compound; symmetry; system; functional; result; lab value
Zr₄N₅H; I4, no. 79; (100) surface plane; r2SCAN; work function 1.8 eV; -
rhenium osmium aluminum silicide Re₃OsAl₄Si₄; P4mm, no. 99; -; r2SCAN; net magnetic moment 0.0 μB/atom; -
Ni₃Co₅Fe₂Na₂P₆; P-4m2, no. 115; -; r2SCAN; formation energy -0.5 eV/atom; -
Ta₂TbSmNd₄N₈; C2/m, no. 12; (100) surface plane; r2SCAN; adsorption energy of whole NH3 in r2SCAN -0.93 eV; -
KSH; P21/m; -; HSEsol; "calculated least direct gap 4.36 eV; density 1.77 g/cm³; energy above competing phases -166 meV/atom"; KSH (rhombohedral, R-3m): density 1.69 g/cm³ (directly measured, not from X-rays)
GaInK₂SeS₃; C2/c, no. 15; (11-2) surface plane; r2SCAN; surface energy 0.4 J/m2; -
K₆Si₂H₅S₄F; P1, no. 1; -; derived from HSE06, and from the study of self-trapping (r²SCAN, with the carrier's self-interaction removed), with any spin-orbit correction; calculated band gap, with any spin-orbit shift, less the depth of the self-trapped hole's level 1.07 eV; -
vanadium telluride V₇Te₁₀; C2/m, no. 12; (60-1) surface plane; r²SCAN+rVV10; surface energy 0.8 J/m2; -